DFT results

formula & symmetry & theory & result \\
\hline
ordered CoAs$_{0.5}$P$_{0.5}$ & Pmn2$_1$ & r2SCAN meta-GGA & log moment slope with log volume 1.97; hydrostatic bulk modulus 178 GPa \\
Sn$_3$Sb$_2$Se & P2$_1$/c & r2SCAN+rVV10 & nearest neighbours (Sn–Se) 2.81 Å; nearest neighbours (Sn–Sb) 2.99 Å \\
Co$_2$ZrY$_2$ & Immm & r2SCAN meta-GGA & log moment slope with log volume 4.60; hydrostatic bulk modulus 73.1 GPa \\
Cr$_4$Hf$_2$Si$_5$ & Ibam & r2SCAN meta-GGA & mean Bader basin volume (Hf) 13.0 Å³; mean Bader basin volume (Cr) 11.0 Å³; mean Bader basin volume (Si) 16.1 Å³ \\
Sn$_2$Al$_2$Ca$_2$O$_9$ & Pbcn & r2SCAN + spin-orbit coupling & r2SCAN gap with the coupling 3.78 eV \\
CoNi4Pt7 & P-1 & r2SCAN meta-GGA & states at Fermi level with spin-orbit coupling 0.96 per eV per atom; cohesive energy with spin-orbit coupling 4.99 eV/atom \\
Rb2NpF6 & P-31m & HSE06 hybrid DFT & calculated band gap 4.21 eV \\
Nb3Pt4Al2 & C2/m & r2SCAN meta-GGA & elastic constant (C44) 69.3 GPa; elastic constant (C55) 108 GPa; elastic constant (C66) 86.4 GPa; elastic constant (C15) -27.0 GPa; elastic constant (C25) -10.2 GPa; elastic constant (C35) 18.9 GPa \\
Ga$_4$ScSr & P6/mmm & r2SCAN meta-GGA & shear modulus 44.6 GPa; Young's modulus 108 GPa; Poisson ratio 0.21; density 5.21 g/cm³; hydrostatic bulk modulus 60.5 GPa; universal anisotropy index 0.40 \\
CrSrLiF$_6$ & P312 & r2SCAN+U & electron effective mass 12.00 electron masses \\
RhNiAc$_4$Br$_2$ & P2/m & r2SCAN+rVV10 & field gradient Vzz (Ni) -1.65 ×10²¹ V/m²; field gradient's asymmetry (Ni) 0.33; quadrupole coupling size (Ni) 6.47 MHz; highest NQR line (Ni) 3.29 MHz; field gradient Vzz (Rh) -4.36 ×10²¹ V/m²; field gradient's asymmetry (Rh) 0.09 \\
Mg$_4$ScSr & F$\bar{4}$3m & r2SCAN meta-GGA & colour CIELAB (L*) 74; colour CIELAB (a*) -5; colour CIELAB (b*) -14; colour CIELAB (C*) 15 \\
VMnCuS$_4$ & Imma & r2SCAN meta-GGA & volume 17.1 Å³ per atom \\
Np$_2$NiBaS$_4$ & Cmcm & r2SCAN meta-GGA & states at the Fermi level 0.12 per eV per atom \\
GaCoMo & F$\bar{4}$3m & r2SCAN + spin-orbit coupling & valence spin splitting 32 meV; conduction spin splitting 6 meV; conduction spin splitting coefficient α 1.1 eV Å \\
PdY$_4$SeS$_2$ & P2/m & r2SCAN meta-GGA & states at the Fermi level 0.47 per eV per atom \\